DFT results

A defect pair of hafnium-site silicon and an oxygen monovacancy ($\mathrm{Si_{Hf}}$–$\mathrm{V_{O}}$) in monoclinic hafnium oxide (oxygen site having 3 hafnium neighbours, mean distance 2.08 Å, excess of spin-up over spin-down worth 1 μB at charge +1 and 0 μB at charge 0, charge 0 relaxed to a metastable form) was studied in DD-r2SCAN (remark: one charge is never the lowest (negative U)), where its ΔQ in the one-dimensional configuration coordinate diagram (+1/0) equals 3.65 amu^½ Å and its maximum atomic displacement between charge states +1 and 0 equals 0.25 Å.
Within HSE06 hybrid DFT, substitutional Sn on an Zn site near the amorphous Al$_{2}$O$_{3}$/amorphous InGaZn$_{4}$O$_{7}$ interface (site in the amorphous InGaZn$_{4}$O$_{7}$ film, 2.7 Å off interface 2, CN = 4 (O)) (remark: one site in one model; the glass itself may hold the carrier; not converged with the cell's size; this method missed its lab check; includes rebonding) is found to have a ΔQ = (Σ m$_{i}$ ΔR_i²)^½ between charge states +2 and 0 of 21.1 amu^½ Å.
Zinc-site molybdenum ($\mathrm{Mo_{Zn}}$) in B4 zinc oxide (total magnetization (μB): 0 for q = +4, 1 for q = +3) was studied in DD-r2SCAN (remark: an unsure charge correction), where its ΔQ in the one-dimensional configuration coordinate diagram (+4/+3) equals 3.50 amu^½ Å and its maximum atomic displacement between charge states +4 and +3 equals 0.16 Å.
Oxygen-site selenium ($\mathrm{Se_{O}}$) in cubic indium oxide (total magnetization (μB): 0 for q = +6, 1 for q = +5) was studied in r2SCAN meta-GGA (remark: it has rearranged away from the named sites; one charge is never the lowest (negative U); an unsure charge correction), where its ΔQ in the one-dimensional configuration coordinate diagram (+6/+5) equals 7.32 amu^½ Å and its maximum atomic displacement between charge states +6 and +5 equals 1.26 Å.
A defect pair of silicon-site germanium and carbon-site sulfur ($\mathrm{Ge_{Si}}$–$\mathrm{S_{C}}$) in 4H-silicon carbide (hh configuration (C at an h site, Si at an h site), magnetic moment 0 μB in charge state +2 and 1 μB in charge state +1) was studied in HISS (remark: the pair isn't bound at some charges), where its ΔQ in the one-dimensional configuration coordinate diagram (+2/+1) equals 1.43 amu^½ Å and its maximum atomic displacement between charge states +2 and +1 equals 0.23 Å.
Within DD-r2SCAN, oxygen-site nitrogen ($\mathrm{N_{O}}$) in rhombohedral lanthanum aluminate in R-3c, No. 167 (total magnetization (μB): 1 for q = 0, 0 for q = -1) is found to have a ΔQ in the one-dimensional configuration coordinate diagram (0/-1) of 2.57 amu^½ Å and a maximum atomic displacement between charge states 0 and -1 of 0.11 Å.
Within r2SCAN meta-GGA, a defect pair of nitrogen-site sulfur and a gallium monovacancy ($\mathrm{S_{N}}$–$\mathrm{V_{Ga}}$) in wurtzite gallium nitride in P6$_{3}$mc, No. 186 (total magnetization (μB): 2 for q = 0, 1 for q = -1) is found to have a ΔQ in the one-dimensional configuration coordinate diagram (0/-1) of 1.51 amu^½ Å and a maximum atomic displacement between charge states 0 and -1 of 0.09 Å.
Within DD-r2SCAN, Re on Ti's site in rutile TiO2 in P42/mnm (net spin 2 μB at charge +1 and 3 μB at charge 0, in a metastable form at charge +1) (remark: depends on the cell's size) is found to have a ΔQ in the one-dimensional configuration coordinate diagram (+1/0) of 1.84 amu^½ Å and a maximum atomic displacement between charge states +1 and 0 of 0.08 Å.
Within DD-r2SCAN, a boron-vacancy complex ($\mathrm{B_{Ge}}$–$\mathrm{V_{Ge}}$) in diamond-cubic germanium (total magnetization (μB): 1 for q = -2, 0 for q = -3) (remark: the pair isn't bound at some charges; less sure for a partly filled level; depends on the cell's size) is found to have a ΔQ in the one-dimensional configuration coordinate diagram (-2/-3) of 1.59 amu^½ Å and a maximum atomic displacement between charge states -2 and -3 of 0.07 Å.
Within DD-r2SCAN, a defect pair of substitutional gold and vanadium in an interstitial position in diamond cubic silicon in Fd-3m, No. 227 (total magnetization (μB): 2 for q = 0, 3 for q = -1) is found to have a ΔQ in the one-dimensional configuration coordinate diagram (0/-1) of 1.19 amu^½ Å and a maximum atomic displacement between charge states 0 and -1 of 0.09 Å.
Aluminum-site vanadium in alpha-alumina (total magnetization (μB): 1 for q = +1, 2 for q = 0) was studied in DD-r2SCAN, where its ΔQ in the one-dimensional configuration coordinate diagram (+1/0) equals 1.14 amu^½ Å and its maximum atomic displacement between charge states +1 and 0 equals 0.14 Å.
Zinc-site gold ($\mathrm{Au_{Zn}}$) in zincblende zinc sulfide in F-43m, No. 216 (total magnetization (μB): 2 for q = +1, 1 for q = 0) was studied in HSE06 hybrid DFT, where its ΔQ in the one-dimensional configuration coordinate diagram (+1/0) equals 1.92 amu^½ Å and its maximum atomic displacement between charge states +1 and 0 equals 0.08 Å.